Computed values

molybdenum dichloride dioxide (space group Cc, no. 9), neutral Mo self-interstitial, 30-atom supercell, elemental reference states
functional: r²SCAN+rVV10
defect formation energy: 0.01 eV

Hf6NbC4N3 (space group Cm), neutral N vacancy (site 2 of 3), 42-atom cell, from the pure elements
functional: hybrid DFT (HSE06)
remark: doubtful: it includes the strain energy of another functional's geometry
defect formation energy: 2.17 eV